{"formula": "bare monoclinic HfO2(001)", "case": "O atom (bonded to O and 2 Hf of the surface) of adsorbed atomic O, coverage 0.95 per nm²", "xc": "r²SCAN+rVV10", "remark": "the surface is metastable, as it has a lower form", "length of the O–O bond to the surface [angstrom]": 1.49, "shortest O–Hf_surf bond distance [angstrom]": 2.09, "d_max(O–Hf_surf) [angstrom]": 2.31, "z − z(top heavy atom of the adsorbate-free surface) [angstrom]": 0.1}
{"formula": "HZO", "sg": "#7", "case": "silicon atom occupying a hafnium lattice site complexed with a carbon atom occupying an oxygen lattice site, polar orthorhombic phase, Hf and Zr in alternate (001) planes, charge -2, at a 4-fold site of O, C1 symmetry, local vibrational mode: the 2nd highest of 3", "xc": "RPBE at r²SCAN's lattice", "remark": "its lab check passed, but had no case like this; the structure may be metastable in r2SCAN", "harmonic wavenumber [1/cm]": 821}
{"formula": "aqueous cleavage of the Si-As bond of SiH2(OH)-AsH2 (a cluster model of arsenic-doped silicon) by water (helped by H3PO4)", "case": "3 extra explicit H2O, [etchant] = 1 M, direct route, no adduct", "xc": "PBE0-D3(BJ)/SMD//B3LYP-D4", "remark": "this method missed its lab check; the change with temperature is unreliable", "decadic logarithm of the Eyring–Polanyi rate per bond in s⁻¹ at 80 °C with etchant at 1 mol dm⁻³": 1.3, "decadic logarithm of the Eyring–Polanyi rate per bond in s⁻¹ at 160 °C with etchant at 1 mol dm⁻³": 1.7}
{"formula": "a-Ga-Zn-O (cation ratio Ga:Zn = 1:1)", "case": "O atom (bonded to 1 Ga and 2 Zn; 3.42 Å from the defect) at an O vacancy (charge +2; the missing O was bonded to 1 Ga and 2 Zn; nearest metals Ga at 2.3 Å, Zn at 2.4 Å, Zn at 2.9 Å, Ga at 2.9 Å and Ga at 3.1 Å)", "xc": "r²SCAN", "remark": "not checked against measurements; a learned potential made the glass; without the cell's charged background, about 0.2 eV higher per unit of positive charge; with the core hole its sign may differ", "O 1s binding energy shift without final-state effects, relative to the O average in the defect-free film [eV]": 0.03, "initial-state oxygen 1s core-electron binding energy minus that of the same atom without the defect [eV]": 0.24}
{"formula": "Hf-O bond breaking by HBr(aq) in HfO2 modeled as a Hf(OH)3-OHf(OH)3 cluster", "case": "microsolvated by 3 additional H2O, c(preassociated etchant) = 1 mol/L, entering ligand first adds to the metal center", "xc": "PBE0-D3(BJ)/SMD//B3LYP-D4", "remark": "this method missed its lab check; includes the metal's uptake of water; the metal may hold too few waters; forms with a further bridge, which can be much lower, were left out", "G_rel of the 1st TS (forming Hf–Br bond, 25 °C, zero at separated reactants) [kJ/mol]": -67.8}
{"formula": "chd* → cyclo[CH2CHCHCHCHCH]* + H* on Mo(110) with 10.7 CO nm⁻² preadsorbed", "case": "1.12 nm² cell, chd: 1,3-cyclohexadiene", "xc": "rev-vdW-DF2", "remark": "this method missed its lab check on clean surfaces' barriers; it binds differently on the clean surface", "ΔETS relative to the clean surface (gas-phase reference for both) [eV]": 2.38}
{"formula": "reaction between CH3COOH and SiF(OSiH3)3 in aqueous solution giving SiF(OSiH3)2(OC(O)(CH3)) and SiH3(OH)", "case": "un-ionized molecules at 1 M in pure water, without explicit solvation", "xc": "LC-ωPBE-D3(BJ)/SMD//B3LYP-D4", "remark": "checked against only a few measurements", "Gibbs free energy of reaction at 25 °C [kJ/mol]": 32.9}
{"formula": "bare Co(0001) surface", "case": "C atom (bonded to H and 2 C, and to 2 Co of the surface; one of 2 alike) of intact adsorbed thiophene, adsorption density 1.19 nm⁻²", "xc": "RPBE ΔSCF on r²SCAN+rVV10 geometries", "remark": "not checked against measurements; at best metastable, as a reacted form is lower", "core-level C 1s binding-energy shift (relative to C bonded to H and 2 C in gaseous thiophene, after adding the adsorbate-free surface's work function) [eV]": -0.94}